Computed values

trigonal GeSi5C6 (P3m1, trigonal) was studied in HSE06@PBE, where its theoretical largest gap near E_F equals 2.592 eV and its theoretical energy separation between the highest filled and lowest empty states equals 2.592 eV. V_Mn^0 in cubic MnCs2F6 (Fm-3m, cubic) (cell size N_atoms = 36) was studied in PBE+U, where its theoretical largest gap near E_F equals 1.508 eV and its theoretical energy separation between the highest filled and lowest empty states equals 1.361 eV. Within GGA-PBEsol, S_Sb^0 in cubic CoSbS (P2_13, cubic) (cell size N_atoms = 24) is found to have a theoretical largest gap near E_F of 0.275 eV and a theoretical energy separation between the highest filled and lowest empty states of 0.000 eV. Measurements on undoped CoSbS (pararammelsbergite type, Pbca) find a band gap of 0.5 eV (thermal gap, from data above 600 K, resistivity vs temperature). Within HSE06@PBE, monoclinic Ge3SiO8 (P2, monoclinic) is found to have a theoretical largest gap near E_F of 3.918 eV and a theoretical energy separation between the highest filled and lowest empty states of 3.918 eV.